K2S2O5 in P2_1/m, No. 11 by r2SCAN -> K0 23 GPa
zirconium titanium arsenide ZrTiAs in I4/mmm, No. 139 by r2SCAN -> K0 145 GPa
titanium tantalum vanadium carbide TiTa2VC4 in P2/m, No. 10 by r2SCAN -> K0 285 GPa
TiTa2Pd intermetallic in P4mm, No. 99 by r2SCAN -> K0 184 GPa
lanthanum rhodium boride LaRh2B2 in I4/mmm, No. 139 by r2SCAN -> K0 133 GPa
rubidium titanium fluoride Rb3TiF7 in P4/mbm, No. 127 by r2SCAN -> K0 29 GPa
La6As3PSe2 in C2/m by r²SCAN+rVV10 -> K0 75 GPa
calcium zirconium tantalum nitride Ca4Zr3TaN8 in R-3m, No. 166 by r2SCAN -> K0 185 GPa